Computed values

CF₄ (carbon tetrafluoride) (space group Cmc2₁, no. 36), P = 1 GPa; PBEsol+D3; mean electron mass 1.73 electron masses